Computed values

At the r2SCAN+rVV10 level, lithium tetrachloroaluminate (LiAlCl4) [#14] shows a ρ of 2.09 g cm⁻³ and an E_coh per atom of 3.73 eV atom⁻¹.

According to r2SCAN+rVV10, C2H7N [#14] has a ρ of 1.02 g cm⁻³, a decomposition energy ΔEd (compound minus competing phases) of 62 meV/atom and an E_coh per atom of 3.87 eV atom⁻¹.

At the r2SCAN+rVV10 level, HgSi2O4Cl2 [#166] shows a ρ of 3.34 g cm⁻³, a decomposition energy ΔEd (compound minus competing phases) of 75 meV/atom and an E_coh per atom of 4.95 eV atom⁻¹.

According to r2SCAN+rVV10, Hg4OF2 [#122] has a ρ of 10.08 g cm⁻³, a decomposition energy ΔEd (compound minus competing phases) of 26 meV/atom and an E_coh per atom of 1.97 eV atom⁻¹.

According to r2SCAN, LiAlSi2O6 [I-4] has a ρ of 2.54 g cm⁻³, a decomposition energy ΔEd (compound minus competing phases) of 49 meV/atom and an E_coh per atom of 6.14 eV atom⁻¹. When LiAlSi2O6 (spodumene, C2/c) is measured, the density is 3.13 g/cm³.

At the r2SCAN level, CaLu2HfO6 [#31] (no spin) shows a ρ of 9.32 g cm⁻³ and an E_coh per atom of 7.00 eV atom⁻¹.

According to r2SCAN+U, sarcopside iron(II) phosphate [#14] has a ρ of 3.91 g cm⁻³ and a decomposition energy ΔEd (compound minus competing phases) of -27 meV/atom. In experiments on Fe3(PO4)2 (P21/c), the density is 3.94 g/cm³ (sarcopside, calculated from X-ray cell).

At the r2SCAN level, ThO2 [P42/mnm] shows a ρ of 8.45 g cm⁻³ and an E_coh per atom of 7.84 eV atom⁻¹. Experiment gives ThO2 (Fm-3m) a cohesive energy of 8.022 eV per atom (heats of formation). Experiment gives ThO2 (face-centered cubic, Fm-3m) a density of 10 g/cm³ (298 K, x-ray).